Formula, Symmetry, System, Method, Remark, Result
W(110)/a-Al₂O₃/W(110) (+6.2 O/nm²), -, O atom (bonded to 1 Si at 1.66 Å and 3 Al at 1.96 to 2.05 Å; bonded to the added Si; 3.2 Å into the amorphous Al2O3 from the electrode's outer plane) at Si on Al's site (3.1 Å into the amorphous Al2O3 from the electrode's outer plane) in a stack, r2SCAN ΔSCF, "atoms' shifts narrowly missed their lab check; one small model of the interface; the stack has a lower, rebuilt form; includes a wider rearrangement of the stack; the shift's zero is unsure by a few tenths of an eV", core-level O 1s binding-energy shift (relative to the mean line 3 to 5.5 Å from the metal in the amorphous Al2O3 without the defect) 1.10 eV
"B in an interstitial site at the commensurate Al₃Sc(111)/TaN(0001) interface, TaN in the WC-type structure with N termination", -, "one solute atom per 0.87 nm², with TaN strained -1.6% and -1.6% to fit a 1:4 surface-cell match at 0° rotation", r2SCAN, "not checked against measurements; an idealized interface, with no sites tried inside the TaN", segregation energy from an interstitial site in bulk Al3Sc (negative if bound) (most stable site) -0.02 eV
o-Hf₀.₅Zr₀.₅O₂ (Pca2_1) anion-doped with S on 1.56% of the anion sublattice, -, "mechanically free, single Hf₁₆Zr₁₆O₆₃S SQS, monodomain, long axis as 1, polarization as 3, sign of P taken from the fluorite reference", LDA, not checked against measurements, elastic constant C11 407 GPa; elastic constant C22 391 GPa; elastic constant C33 370 GPa; elastic constant C23 135 GPa; elastic constant C13 128 GPa; elastic constant C12 172 GPa
O vacancy near the interface of a SiO₂ layer on the polar faces of GaN, -, "6.1 Å into the amorphous SiO2 from interface 1, the Ga face, (0001), of GaN against SiO2, total charge 0, reaction: Si-Si + a free H atom → Si• + H-Si, or a bridge of H", r2SCAN, "one path at one site in one model; the start was held apart, and is no minimum; a doubtful saddle; no saddle lies above both ends; only H's modes are counted; not checked against measurements", zero-point correction to the forward barrier (with hydrogen) 0.000 eV; zero-point correction to the forward barrier (with deuterium) 0.000 eV; zero-point correction to the reverse barrier (with hydrogen) -0.200 eV; zero-point correction to the reverse barrier (with deuterium) -0.141 eV; zero-point correction to the reaction energy (with hydrogen) 0.200 eV; zero-point correction to the reaction energy (with deuterium) 0.141 eV
wurtzite BeO, P63mc, Rh on Be's site, DD-RSH-CAM, the carriers may be the host's own; a charge may not be stable; a further charge may be stable, highest stable charge 3 e
a single Mo adatom on Cu(111) with W in a quarter of its top layer, -, -, RPBE, "not checked against measurements; a lower site may have been missed; the adatom is metastable, as it's lower once it enters or rearranges the surface; it may sink or react before it hops; functionals disagree on its spin; the added element's arrangement is assumed", barrier for exchange with a surface atom 0.787 eV
Si₃N₄ on the polar planes of Al₀.₂₅Ga₀.₇₅N, -, "N atom (bonded to 1 N at 1.64 Å, 2 Si at 1.77 to 1.82 Å and 1 Ga at 2.06 Å; 2.7 Å from the defect's centre; 1.4 Å into the amorphous Si3N4 from the interface at the metal face (0001) of Al0.25Ga0.75N) at an N dangling bond (backed by two Si and one Ga) (charge +1; 1.3 Å into the amorphous Si3N4 from the interface at the metal face (0001) of Al0.25Ga0.75N) in a stack", r2SCAN ΔSCF on HSE06 geometries, atoms' shifts narrowly missed their lab check; one small model of the interface; includes a wider rearrangement of the stack; includes this model's interface dipole, core-level N 1s binding-energy shift (relative to the mean line inside the Al0.25Ga0.75N without the defect) 1.97 eV
(101)-oriented alpha-cristobalite SiO₂ with 4.9 Q3 Si-OH surface sites per nm², -, "band of the antisymmetric C-H stretch of CH2 bonded to C and O (one mode per cell) at the reacting site after the step O-H* + SiMe3(OEt) → O-SiMe2(OEt)* + CH4, cell area 1.6 nm²", PBEsol, such values missed their lab check in r2SCAN+rVV10; the product may have lower forms, harmonic wavenumber 2966 cm-1